Computed values

Calculations on NaSr3BiO6 (sodium strontium bismuth oxide) (space group R-3c) with DFT-r2SCAN yield a rms displacement along one axis at 298 K (Na) of 0.107 Å, a rms displacement along one axis at 298 K (Sr) of 0.082 Å, a rms displacement along one axis at 298 K (Bi) of 0.060 Å and a rms displacement along one axis at 298 K (O) of 0.095 Å.
With DFT-r2SCAN, we obtain for Sr6BP5O20 (space group I-4c2) a rms displacement along one axis at 298 K (Sr) of 0.095 Å, a rms displacement along one axis at 298 K (B) of 0.080 Å, a rms displacement along one axis at 298 K (P) of 0.081 Å and a rms displacement along one axis at 298 K (O) of 0.114 Å.
Calculations on FeGeO3 clinopyroxene (space group C2/c) with r2SCAN+U yield a rms displacement along one axis at 298 K (Fe) of 0.078 Å, a rms displacement along one axis at 298 K (Ge) of 0.067 Å and a rms displacement along one axis at 298 K (O) of 0.083 Å.
With r2SCAN+U, we obtain for Ba3Mn2IrO9 (barium manganese iridium oxide) (space group R-3m) a rms displacement along one axis at 298 K (Ba) of 0.086 Å, a rms displacement along one axis at 298 K (Mn) of 0.061 Å, a rms displacement along one axis at 298 K (Ir) of 0.062 Å and a rms displacement along one axis at 298 K (O) of 0.086 Å.
With DFT-r2SCAN, we obtain for MgSr2Ge2O7 (space group P-421m) a rms displacement along one axis at 298 K (Sr) of 0.098 Å, a rms displacement along one axis at 298 K (Mg) of 0.085 Å, a rms displacement along one axis at 298 K (Ge) of 0.076 Å and a rms displacement along one axis at 298 K (O) of 0.108 Å.
With r2SCAN+rVV10, we obtain for ordered Ba0.5Ca0.5S (space group R-3m) a rms displacement along one axis at 298 K (Ba) of 0.094 Å, a rms displacement along one axis at 298 K (Ca) of 0.097 Å and a rms displacement along one axis at 298 K (S) of 0.096 Å.
With r2SCAN+U, we obtain for CrO(OH) (space group Pmn21) a rms displacement along one axis at 298 K (Cr) of 0.053 Å, a rms displacement along one axis at 298 K (O) of 0.064 Å and a rms displacement along one axis at 298 K (H) of 0.120 Å.
Calculations on ErCsSiS4 (space group P212121) with r2SCAN+rVV10 yield a rms displacement along one axis at 298 K (Cs) of 0.163 Å, a rms displacement along one axis at 298 K (Er) of 0.102 Å, a rms displacement along one axis at 298 K (Si) of 0.100 Å and a rms displacement along one axis at 298 K (S) of 0.111 Å.
With DFT-r2SCAN, we obtain for Ti4GaC2 (space group Cmcm) a rms displacement along one axis at 298 K (Ti) of 0.059 Å, a rms displacement along one axis at 298 K (Ga) of 0.068 Å and a rms displacement along one axis at 298 K (C) of 0.063 Å.
Calculations on Mg3BiN (magnesium bismuth nitride) (space group Pm-3m) with DFT-r2SCAN yield a rms displacement along one axis at 298 K (Mg) of 0.093 Å, a rms displacement along one axis at 298 K (Bi) of 0.076 Å and a rms displacement along one axis at 298 K (N) of 0.078 Å.
Calculations on Au7P10I (space group P-31m) with DFT-r2SCAN yield a rms displacement along one axis at 298 K (Au) of 0.113 Å, a rms displacement along one axis at 298 K (P) of 0.079 Å and a rms displacement along one axis at 298 K (I) of 0.154 Å.
Calculations on krieselite (Al2GeO4F2) with DFT-r2SCAN yield a rms displacement along one axis at 298 K (Al) of 0.059 Å, a rms displacement along one axis at 298 K (Ge) of 0.052 Å, a rms displacement along one axis at 298 K (O) of 0.067 Å and a rms displacement along one axis at 298 K (F) of 0.081 Å.
With r2SCAN+rVV10, we obtain for GeTe (space group Pnma) a rms displacement along one axis at 298 K (Ge) of 0.139 Å and a rms displacement along one axis at 298 K (Te) of 0.130 Å.
With DFT-r2SCAN, we obtain for Sr3SiP4 (space group Pnma) a rms displacement along one axis at 298 K (Sr) of 0.102 Å, a rms displacement along one axis at 298 K (Si) of 0.088 Å and a rms displacement along one axis at 298 K (P) of 0.096 Å.
Calculations on B8O (space group Cm) with DFT-r2SCAN yield a rms displacement along one axis at 298 K (B) of 0.056 Å and a rms displacement along one axis at 298 K (O) of 0.055 Å.
With r2SCAN+rVV10, we obtain for ordered Mg0.25Hg0.25Cd0.5Se (space group I-42m) a rms displacement along one axis at 298 K (Mg) of 0.135 Å, a rms displacement along one axis at 298 K (Hg) of 0.178 Å, a rms displacement along one axis at 298 K (Cd) of 0.149 Å and a rms displacement along one axis at 298 K (Se) of 0.130 Å.
With r2SCAN+rVV10, we obtain for BaSnS2 (barium tin sulfide) (space group P21/c) a rms displacement along one axis at 298 K (Ba) of 0.120 Å, a rms displacement along one axis at 298 K (Sn) of 0.127 Å and a rms displacement along one axis at 298 K (S) of 0.124 Å.
With r2SCAN+rVV10, we obtain for BCl3 (space group P63/m) a rms displacement along one axis at 298 K (B) of 0.186 Å and a rms displacement along one axis at 298 K (Cl) of 0.223 Å.
Calculations on Rb2PbCl6 (rubidium lead chloride) (space group Fm-3m) with r2SCAN+rVV10 yield a rms displacement along one axis at 298 K (Rb) of 0.187 Å, a rms displacement along one axis at 298 K (Pb) of 0.130 Å and a rms displacement along one axis at 298 K (Cl) of 0.193 Å.
Calculations on Zn2Ge3O8 (space group P4332) with DFT-r2SCAN yield a rms displacement along one axis at 298 K (Zn) of 0.072 Å, a rms displacement along one axis at 298 K (Ge) of 0.060 Å and a rms displacement along one axis at 298 K (O) of 0.072 Å.
Calculations on Mn3SnO8 (manganese tin oxide) (space group P63mc) with r2SCAN+U yield a rms displacement along one axis at 298 K (Mn) of 0.057 Å, a rms displacement along one axis at 298 K (Sn) of 0.059 Å and a rms displacement along one axis at 298 K (O) of 0.069 Å.
Calculations on tetragonal TaO5P with DFT-r2SCAN yield a rms displacement along one axis at 298 K (Ta) of 0.054 Å, a rms displacement along one axis at 298 K (P) of 0.062 Å and a rms displacement along one axis at 298 K (O) of 0.090 Å.
With DFT-r2SCAN, we obtain for TaMn2B4 (tantalum manganese boride) (space group Immm) a rms displacement along one axis at 298 K (Ta) of 0.041 Å, a rms displacement along one axis at 298 K (Mn) of 0.052 Å and a rms displacement along one axis at 298 K (B) of 0.059 Å.
With r2SCAN+rVV10, we obtain for Zn2P2Se6 (space group R-3) a rms displacement along one axis at 298 K (Zn) of 0.155 Å, a rms displacement along one axis at 298 K (P) of 0.106 Å and a rms displacement along one axis at 298 K (Se) of 0.119 Å.